DFT results

Q: What does hybrid DFT (HSE06) give for a carbon-for-arsenic substitution (site 6 of 6) in GaAl₃B₂As₆ (P3m1, no. 156) (1 in 18)?
A: The calculated maximum gap around the Fermi energy is 1.017 eV and the calculated occupied-unoccupied gap is 0.000 eV.

Q: What does hybrid DFT (HSE06) give for KHTe (P1, no. 1) (remark: doubtful)?
A: The calculated maximum gap around the Fermi energy is 1.052 eV and the calculated occupied-unoccupied gap is 1.052 eV.

Task: estimate the hybrid DFT (HSE06) result for a tellurium-for-selenium substitution (site 1 of 2) in CuBSe₂ (Pna2₁, no. 33) (1 in 16).
Answer: calculated maximum gap around the Fermi energy 2.554 eV and calculated occupied-unoccupied gap 2.554 eV

Task: estimate the hybrid DFT (HSE06) result for Mg₄PbSe₅ (Imm2, no. 44).
Answer: calculated maximum gap around the Fermi energy 2.201 eV and calculated occupied-unoccupied gap 2.201 eV

Task: estimate the hybrid DFT (HSE06) result for Ti substituting for La (8-fold site) in La2SiO5 (P21/c) (1 in 8).
Answer: calculated maximum gap around the Fermi energy 3.449 eV, calculated occupied-unoccupied gap 3.449 eV and net magnetic moment of the simulation cell (spin only) 1 Bohr magnetons
As measured, La2SiO5 (P21/c) has an optical gap of 4.94 eV (undoped, indirect Tauc plot, diffuse reflectance).

Task: estimate the rVV10 result for Sn₃Ge₅S₃Te₅ (Pm, no. 6).
Answer: calculated maximum gap around the Fermi energy 0.370 eV and calculated occupied-unoccupied gap 0.370 eV

Task: estimate the DD-RSH-CAM result for a nitrogen-for-oxygen substitution (site 1 of 4) in TiI₂O₇ (Cmc2₁, no. 36) (1 in 28) (remark: doubtful).
Answer: calculated maximum gap around the Fermi energy 2.389 eV

Task: estimate the DD-RSH-CAM result for a neutral missing arsenic atom (site 1 of 4) in Al₃As₂Sb (Pm, no. 6) (48-atom cell) (remark: doubtful).
Answer: calculated maximum gap around the Fermi energy 0.340 eV, calculated occupied-unoccupied gap 0.340 eV and net magnetic moment of the simulation cell (spin only) 1 Bohr magnetons